Simulation summary

amorphous InGaZnO4 of low density (4.75 g/cm³), metal atom (of those within 4 Å) whose 1s level changes most at an O vacancy (charge +2) by r2SCAN ΔSCF (remark: not checked against measurements; a learned potential made the glass; some sites include a lasting rearrangement of the glass) -> 1σ spread of the Zn 2p core-level binding-energy shift over 14 sites where that atom is Zn 0.50 eV
reaction Hf(cyclo[CCHCHCHCH])(CH3)2(Cp)* → Hf(CH3)2(Cp)* + cyclo[CCHCHCHCH]* on Hf/N-terminated HfN(100) by optB88-vdW//rev-vdW-DF2 (remark: this method puts whole depositions too far uphill) -> ΔE$_{r}$ (each adsorbed species calculated separately) 0.35 eV